DFT results

## NiPd2PtSi4 (Pm), 1/1 SL
DFT (PBE) results
average nearest-neighbor distance around Pt (CN = 10): 2.647 angstrom
average nearest-neighbor distance around Ni (CN = 10): 2.593 angstrom